GGA-PBEsol run on Cu3Al3Se4S2 (Cm) finished: formation energy from the elements = -0.57 eV/atom
GGA-PBEsol run on ZrAgCu4 (F-43m) finished: formation energy from the elements = -0.18 eV/atom
r²SCAN run on NaRuO3 (R-3c) finished: formation energy from the elements = -1.37 eV/atom
GGA-PBEsol run on K2CaCdBi2 (P-4m2) finished: formation energy from the elements = -0.56 eV/atom
revTPSS run on MoRh2Zn (I4/mmm) finished: formation energy from the elements = -0.23 eV/atom
LDA run on MgSiN2 (Cm) (remark: doubtful: it includes the strain energy of another functional's geometry) finished: formation energy from the elements = -1.38 eV/atom
r2SCAN+rVV10 run on HfSSe (C2/m) finished: formation energy from the elements = -1.70 eV/atom
GGA-PBEsol run on AgHg2InSe4 (Cm) finished: formation energy from the elements = -0.27 eV/atom
GGA-PBEsol run on GaBiO4 (Cmmm) finished: formation energy from the elements = -1.27 eV/atom
RPA@r2SCAN run on Mn5Co (P-62m) finished: formation energy from the elements = 0.01 eV/atom
r2SCAN+D3(BJ) run on Ca6PdSb2Au3 (Immm) finished: formation energy from the elements = -0.94 eV/atom
MACE-MPA-0+D3(BJ) (machine-learned potential) run on BaSrZrPdO6 (F-43m) finished: formation energy from the elements = -2.53 eV/atom